compound; symmetry; system; method; remark; result
SnGeCSi₉; Cm, #8; -; DFT (r2SCAN); -; DOS within ~0.4 eV of EF 0.099 states/eV per atom
W₂S₃Te; R3m, #160; W-site vanadium (next to 3 S and 3 Te), substitution level 1/8; PBE+D3(BJ); doubtful; "net magnetic moment of the simulation cell (spin only) 0.120 μB; maximum site-projected spin moment 0.064 μB"